With r2SCAN, we obtain for the (110) intermetallic Mn2Fe3Co2 surface (C2/m, no. 12) (thickness t = 7.6 Å) a surface energy of 2.41 J/m2. With HSE06, we obtain for palladium silver telluride (Pd8AgTe2) (C2/m, no. 12) (remark: doubtful: it includes the strain energy of another functional's geometry) a formation energy of -0.35 eV/atom. With HSE06, we obtain for scandium indium tungsten oxide (ScInW2O8) (P-3m1, no. 164) a formation energy of -2.33 eV/atom. With r2SCAN, we obtain for In2AsSb (Pm, no. 6) a lattice constant a of 6.332 Å, a lattice constant b of 4.477 Å and a lattice constant c of 13.44 Å. With r2SCAN, we obtain for the (001) surface of TaVB3 (Cmcm) (7.6 Å film) a mean distance to the nearest neighbour of 1.983 Å, a distance between the film's outermost nuclei of 6.194 Å and a shortest distance between two atoms of 1.730 Å. Calculations on the (101) intermetallic Ta4Pt5Zn surface (P4/mmm, no. 123) (thickness t = 5.6 Å) with r2SCAN (remark: doubtful) yield a density of states within about 0.2 eV of the Fermi level of 0.716 states/eV per atom. Calculations on the (100) surface plane of zirconium selenide (Zr3Se2) (I4/mmm, no. 139) (thickness t = 5.5 Å) with PET-MAD-S 1.6 (machine-learned potential) yield a surface energy of 1.62 J/m2. Calculations on Pt substituting for Na in NaAg2BiBr6 (R3) (1 in 4) with r2SCAN yield a substitution energy of 5.14 eV. With r2SCAN+rVV10, we obtain for a neutral vacancy on the Al sublattice (V_Al) (site 2 of 2) in bismuth iron aluminum oxide (BiFeAl2O6) (R3, no. 146) (40-atom host supercell) (remark: not the ground state) a net spin moment of the cell of 19 μB and a largest spin moment on one atom of 4.013 μB. With r2SCAN, we obtain for the (100) Fr4OCl2 surface (I4/mmm, no. 139) (thickness t = 8.7 Å) an electron affinity of 1.46 eV. Calculations on intermetallic La3Bi7 (Cmmm, no. 65) with HSE06 yield a calculated band gap of 0.00 eV. Calculations on a neutral vacancy on the Mo sublattice (V_Mo) in intermetallic NbMoNi2Al4 (P-4m2, no. 115) (relative to the pure elements, supercell of 32 atoms) with OFR2 (remark: doubtful: it includes the strain energy of another functional's geometry) yield a formation energy of 0.75 eV. Calculations on MgAl2Se4 (I-4) with LMBJ yield a calculated widest gap near the Fermi level of 3.771 eV and a calculated gap between filled and empty levels of 3.771 eV. Calculations on a Fe dopant on a Sn site (Fe_Sn) in SnPtS2Se2 (C2, no. 5) (site fraction 1/4) with r2SCAN yield a net spin moment of the cell of 4 μB and a largest spin moment on one atom of 3.334 μB. Calculations on a Co dopant on a Zn site (Co_Zn) in zinc blende ZnS (doped with 25% cobalt) with r2SCAN yield a net spin moment of the cell of 3 μB and a largest spin moment on one atom of 2.430 μB. Calculations on intermetallic HfIrGa5 (P4/mmm, no. 123) with PBEsol yield an elastic constant C33 of 203.3 GPa, an elastic constant C44 of 50.90 GPa and a Poisson's ratio (Hill average) of 0.330.